First-principles data

amorphous HfO2 with 6.7 OH per nm², F atom (bonded to C, and to Hf of the surface) of intact adsorbed hexafluoroacetylacetone (enol), coverage 0.84 per nm² by r2SCAN+rVV10 (remark: one small patch, and a learned potential made the glass; at best metastable, as a reacted form is lower; a bond of the surface opens) → bonded F–C distance 1.38 Å, F–Hf bond length to the surface 2.46 Å, z coordinate relative to the highest non-hydrogen atom of the slab without adsorbate 0.1 Å
(101)-oriented α-cristobalite SiO₂ with surface concentrations of 2.4 × 10¹⁴ OSi(CH3)3/cm² and 2.4 × 10¹⁴ OH/cm², F atom (bonded to C of the surface) of reacted ClF3 (split into CH3Cl (with CH3 from the slab, with no bond to the surface), CH3F (with CH3 from the slab, with no bond to the surface) and 2 × F (on Si)), adsorbed at an areal density of 0.61/nm² by r2SCAN+rVV10 (remark: one of several forms of this termination; other products may be lower) → F–C bond length to the surface 1.40 Å, z coordinate relative to the highest non-hydrogen atom of the slab without adsorbate 1.9 Å
Si(100)-(2×1):H,OH with one of each on every dimer and all OH along the same edge of the row, F atom (in C2HF3O2; bonded to C; one of 3 alike) of reacted CF3COOH (inserted into a surface Si-Si bond), adsorbed at an areal density of 0.85/nm² by r2SCAN+rVV10 (remark: other products may be lower) → bonded F–C distance 1.35 Å, z coordinate relative to the highest non-hydrogen atom of the slab without adsorbate 2.2 Å
non-crystalline Al₂O₃ carrying 7.2 OH per nm² of surface, F atom (in C2F3O2; bonded to C; one of 3 alike) of reacted CF3COOH (split into C2F3O2 (on Al) and H (on O)), adsorbed at an areal density of 0.90/nm² by r2SCAN+rVV10 (remark: one small patch, and a learned potential made the glass; the surface is metastable, as it has a lower form; other products may be lower) → bonded F–C distance 1.34 Å, z coordinate relative to the highest non-hydrogen atom of the slab without adsorbate 2.5 Å